DFT results

[Boltzmann equation in PET-MAD, on a structure that the potential relaxed and DFT didn't] Sr2Mg12Sn7 (P-6), temperature: 300: relative coherence contribution to the lattice thermal conductivity at room temperature (BTE, machine-learned potential) = 18 %, 4-phonon scattering normalised by total scattering for heat-transporting modes at room temperature (phonon Boltzmann equation, MLFF) = 10 %, Λ at κ_cum/κ_L = 0.5 (MLP-based phonon BTE, 300 K) = 14.7 nm, a-axis lattice thermal conductivity at room temperature (BTE, machine-learned potential) = 0.89 W/(m K), MLIP-BTE κ_l ∥ b at room temperature = 0.89 W/(m K), κ_L along c at room temperature (MLIP-BTE) = 1.58 W/(m K)